Nb1 O8 Ta1 Y2 (P2); LAK; harmonic mean of the directional hole effective masses: 1.853 m₀
As1 B2 Ga1 Sb2 (Imm2); DFT-r2SCAN; harmonic mean of the directional hole effective masses: 0.162 m₀
BVO4 (I-4); DFT-PBEsol (remark: doubtful); harmonic mean of the directional hole effective masses: 2.161 m₀
As2 Cl2 Ge1 Si1 (C2); PBE+D3(BJ) (remark: doubtful); harmonic mean of the directional hole effective masses: 0.761 m₀
Mg1 O3 Zn2 (Cmc2$_{1}$), (010) in-plane biaxial strain of -2%; DFT-PBE (remark: doubtful); harmonic mean of the directional hole effective masses: 0.841 m₀
Cu1 Lu3 S3 Te2 (P-62m), (10-10) in-plane biaxial strain of -3%; DFT-PBE; harmonic mean of the directional hole effective masses: 0.564 m₀; ΔE vs. the undeformed cell: 7.616 meV/atom; direction-averaged in-plane stress σ$_{ip}$ (positive for tension): -1.054 GPa
Ga2AlSb3 (P63mc); PW91 (remark: doubtful: the gap is so narrow that the bands may be inverted); harmonic mean of the directional hole effective masses: 0.062 m₀
O6 Sn1 Sr2 Zr1 (P4/m), (001) in-plane biaxial strain of +2%; LAK; harmonic mean of the directional hole effective masses: 1.211 m₀
InS, sheet, +3.2% uniaxial strain in its plane, at right angles to a shortest lattice vector, other dimensions held; DFT (LDA) (remark: doubtful); harmonic mean of the directional hole effective masses: 3.571 m₀
Mo4SSe7 (Pm), +1.5% biaxial strain in the (001) plane, other dimensions held; GFN1-xTB (tight binding) (remark: doubtful: it relaxed to a cell whose proportions differ from the given one's by over 8%); harmonic mean of the directional hole effective masses: 1.259 m₀; ΔE vs. the undeformed cell: 4.439 meV/atom; direction-averaged in-plane stress σ$_{ip}$ (positive for tension): 2.291 GPa
ordered Sn$_{0.75}$Si$_{0.25}$O$_{2}$ (Immm), under biaxial strain of +2.25% in the (001) plane, other dimensions fixed; revPBE; harmonic mean of the directional hole effective masses: 1.521 m₀
B2 N1 P1 (P-4m2); DFT-PBEsol (remark: doubtful: the gap is so narrow that the bands may be inverted); harmonic mean of the directional hole effective masses: 0.244 m₀
B1 silver(I) chloride, under biaxial strain of +1% in the (001) plane, other dimensions fixed; PBEsol+D3(BJ); harmonic mean of the directional hole effective masses: 0.646 m₀; ΔE vs. the undeformed cell: 1.680 meV/atom; direction-averaged in-plane stress σ$_{ip}$ (positive for tension): 1.305 GPa
Al1 Ga2 N4 Y1 (R3m); DFT-r2SCAN (remark: doubtful); harmonic mean of the directional hole effective masses: 0.581 m₀
Mo1 S2 Se2 W1 (P-6m2), +0.5% [1-100] uniaxial strain; DFT (LDA); harmonic mean of the directional hole effective masses: 0.696 m₀; ΔE vs. the undeformed cell: 0.310 meV/atom; uniaxial stress (tension positive): 1.082 GPa
ordered In$_{0.25}$Ga$_{0.75}$N (Pm); DFT-PBE; harmonic mean of the directional hole effective masses: 0.299 m₀
O5 Sn1 W1 (Pmn2$_{1}$), (001) in-plane biaxial strain of -1%; vdW-DF2; harmonic mean of the directional hole effective masses: 2.386 m₀
hexagonal InGaO$_{3}$ (P6$_{3}$/mmc), (0001) in-plane biaxial strain of -2%; DFT-PBEsol; harmonic mean of the directional hole effective masses: 1.727 m₀; ΔE vs. the undeformed cell: 9.714 meV/atom; direction-averaged in-plane stress σ$_{ip}$ (positive for tension): -6.809 GPa
Ga1 In3 S1 Se3 (P3m1); r2SCAN+D3(BJ); harmonic mean of the directional hole effective masses: 0.237 m₀
K1 Na1 O1 (F-43m); r2SCAN+D3(BJ) (remark: doubtful); harmonic mean of the directional hole effective masses: 4.367 m₀
ordered Cd$_{0.5}$Zn$_{0.5}$Te (P3m1), (0001) in-plane biaxial strain of +1.6%; DFT-PBEsol; harmonic mean of the directional hole effective masses: 0.190 m₀; ΔE vs. the undeformed cell: 3.668 meV/atom; direction-averaged in-plane stress σ$_{ip}$ (positive for tension): 1.264 GPa
GaAl2As3 (Imm2), -3.6% uniaxial strain along [100], other dimensions held; optB88-vdW; harmonic mean of the directional hole effective masses: 0.201 m₀
lithium bismuthate (C2/m); mBJ (remark: doubtful); harmonic mean of the directional hole effective masses: 1.998 m₀
TaNb3N4 (Pmm2), -3% uniaxial strain along [010]; SCAN (remark: doubtful); harmonic mean of the directional hole effective masses: 0.808 m₀